DFT results

quartz-type GeO2, Al-P pair (Al_Ge–P_Ge), charge +1, spin 1/2, about C1 symmetry, nucleus: Ge with 4 O at 1.73 to 1.75 Å, 3.99 Å from the atom with the most spin by r²SCAN on HSE06 geometries (remark: HSE06, which gave the structure, may spread the hole too far; the isotropic part lacks core polarization) -> isotropic hyperfine coupling A_iso of the ⁷³Ge nucleus 5.55 MHz, ⁷³Ge axial hyperfine parameter b (defined by A∥ = a + 2b) -0.09 MHz
diamond-cubic Ge, interstitial C (C_i), at the measured lattice, charge +1, spin 1/2, about C2v symmetry, nucleus: Ge with 1 C at 1.86 Å and 2 Ge at 2.39 Å, 1.86 Å from the atom with the most spin by PBEsol on HSE06 geometries (remark: the isotropic part lacks core polarization) -> isotropic hyperfine coupling A_iso of the ⁷³Ge nucleus 6.96 MHz, ⁷³Ge axial hyperfine parameter b (defined by A∥ = a + 2b) 0.31 MHz